Computed values

| formula | symmetry | system | functional | result |
|---|---|---|---|---|
| BaTaIr | P4/nmm | - | DFT (r2SCAN) | density of electronic states g(E) within roughly 0.4 eV on either side of the Fermi level 0.865 states/eV per atom |
| CGe3Si3Sn | Pmm2 | neutral Ge_Sn, supercell of 32 atoms | hybrid DFT (HSE06) | density of electronic states g(E) within roughly 0.4 eV on either side of the Fermi level 0.085 states/eV per atom |
| AgPd2Zn | P4/mmm | Ga_Zn, with 25% gallium | r2SCAN+SOC | density of electronic states g(E) within roughly 0.4 eV on either side of the Fermi level 0.251 states/eV per atom |
| AlLa4Sn3 | Pmm2 | Ge_Al, 1/4 substitution | DFT (PBEsol) | density of electronic states g(E) within roughly 0.4 eV on either side of the Fermi level 0.852 states/eV per atom |
| Al5Ti | C2/m | In_Al (site 1 of 3), 1/30 substitution | DFT-LDA | density of electronic states g(E) within roughly 0.4 eV on either side of the Fermi level 0.644 states/eV per atom |
| La4NiGa3 | Pmm2 | neutral La-on-Ni antisite, 32-atom cell | vdW-DF2 | density of electronic states g(E) within roughly 0.4 eV on either side of the Fermi level 0.999 states/eV per atom |
| infinite-layer SrCuO2 | P4/mmm | - | rVV10+U | density of electronic states g(E) within roughly 0.4 eV on either side of the Fermi level 0.201 states/eV per atom |
| IrNi5 | P-62m | neutral Ni_Ir, supercell of 36 atoms | DFT (PBEsol) | density of electronic states g(E) within roughly 0.4 eV on either side of the Fermi level 1.557 states/eV per atom; degree of spin polarisation around E_F -47.44 %; largest local spin magnetic moment μ_spin 0.748 μB |